crystal; symmetry; theory; result
CsK2YNb2O8; P-3m1, trigonal; r2SCAN; "misfit strain for the best symmetry-preserving match to 4H-SiC(0001) 0.2 %; minimum coincidence cell area A_min on 4H-SiC(0001) for a misfit of at most 2% 33 Å²; ε_misfit on 4H-SiC(0001) (best simple match with symmetry retained) 0.2 %; misfit strain for the best simple match to 4H-SiC(0001) 0.2 %"
Ti2Ta5V2Ge3C6; P6_3/mmc, hexagonal; r2SCAN; "misfit strain for the best symmetry-preserving match to 4H-SiC(0001) 1.6 %; minimum coincidence cell area A_min on 4H-SiC(0001) for a misfit of at most 2% 8 Å²; ε_misfit on 4H-SiC(0001) (best simple match with symmetry retained) 1.6 %; misfit strain for the best simple match to 4H-SiC(0001) 1.6 %"
Ti4Ta9V5Ge6C12; P3m1, trigonal; r2SCAN; "misfit strain for the best symmetry-preserving match to 4H-SiC(0001) 1.4 %; ε_misfit on 4H-SiC(0001) (best simple match with symmetry retained) 1.4 %; misfit strain for the best simple match to 4H-SiC(0001) 1.4 %"